Computed values

With B3LYP-D4/C-PCM, we obtain for the second transition state in the aqueous cleavage of the B-N bond of B(NH2)2-NHB(NH2)2 (a cluster model of boron nitride) by water (helped by H3PO4) (3 further explicit waters, etchant at 1 mol/L, associative path; at this point: H transfer) a B-N distance (bond to the leaving group) of 1.516 Å and a magnitude of the imaginary frequency of 191 cm-1.